Computed values

r2SCAN meta-GGA predicts that BiVO4 (No. 5) (remark: signs depend on the cell's orientation) has an electronic contribution to the electro-optic coefficient r43 of 1.85 pm/V, an electronic contribution to the electro-optic coefficient r41 of 0.38 pm/V, an electronic contribution to the electro-optic coefficient r22 of 0.76 pm/V, an electronic contribution to the electro-optic coefficient r32 of 1.55 pm/V, an electronic contribution to the electro-optic coefficient r52 of 0.16 pm/V and an electronic contribution to the electro-optic coefficient r12 of -0.83 pm/V.